First-principles data

Ir (space group Fm-3m, cubic), cleavage along a (111) plane doped with Cd at Ir sites, 3.91 Cd per nm² or 1 per 4 primitive cells of the plane, neutral cell, cut between atomic planes 2.22 Å apart
functional: DFT-r2SCAN
remark: this method missed its lab check
change in relaxed work of separation per Cd atom (bulk-to-surface segregation energy, negative if embrittling): -1.49 eV
relative change in relaxed W_sep vs. the pure crystal: -18.5 %

gas-phase oxidative addition IrCp + CH3OH → IrH(CH3O)Cp
functional: ωB97X-D3(BJ)
Δ‡S at 298 K and 1 bar (singlet PES, referenced to separated reactants): -181.3 J/(mol K)
ZPE(TS) − ΣZPE(isolated reactants) for the singlet path: -4.3 kJ mol⁻¹

hexagonal BN, C-C pair (CB–CB), at the measured lattice, charge +1, C2v symmetry, atom: the other of the defect's two C, with 3 N as neighbours
functional: DFT-HSE06
highest local vibrational mode (LVM) frequency with only this atom allowed to move: 1189 cm-1

TS3 structure on the Si–N cleavage pathway of SiF3-NHCH3 (a molecular model of SiCN) reacting with HF in water, 3 further explicit waters, etchant at 1 mol/L, associative path; at this point: Si-O forms
functional: ωB97M-V/SMD//B3LYP-D4
bond order (Wiberg) of the Si–N linkage to the departing fragment: 0.48
partial charge on the central Si from IAO population analysis: 2.05 e
q_IAO(leaving N): -0.64 e
Si-O WBO (bond being formed): 0.05